compound & space group & system & functional & result \\
\hline
trigonal Hf2Ti2C & P-3m1 & - & MACE-MPA-0 (machine-learned potential) & elastic constant C44 33.13 GPa; Poisson's ratio (Hill average) 0.325; longitudinal speed of sound in a polycrystal 4.474 km/s; transverse speed of sound in a polycrystal 2.280 km/s; elastic Debye temperature 295.8 K \\
orthorhombic La3YSb4 & Cmmm & - & MACE-MPA-0 (machine-learned potential) & lowest optical phonon at the zone centre (negative if imaginary) 60.39 cm⁻¹ \\
orthorhombic ReIr5 & Cmmm & under biaxial strain of +1.5% in the (001) plane & DFT-PBEsol & density of states within about 0.2 eV of the Fermi level 0.789 states/eV per atom; energy relative to the unstrained cell 12.95 meV/atom; mean in-plane stress, positive in tension 9.612 GPa \\
hexagonal ordered Ba0.5Ca0.5S & P6_3/mmc & - & WC & volume 26.7 Å³/atom \\
rhombohedral ordered ZnS0.5Te0.5 & R3m & - & PET-OMat-S (machine-learned potential) & lowest optical phonon at the zone centre (negative if imaginary) 34.91 cm⁻¹ \\
hexagonal LiBa2AgBi2 & P-6m2 & - & PET-OMAD-S+D3(BJ) (machine-learned potential) & volume 30.0 Å³/atom \\
WO2 & Fm-3m & +1% biaxial strain in the (001) plane, other dimensions held & DFT-HSE06 & lowest optical phonon at the zone centre (negative if imaginary) -274.5 cm⁻¹ \\
triclinic CaLaZnNbO6 & P1 & - & DFT-PBEsol & volume 12.3 Å³/atom \\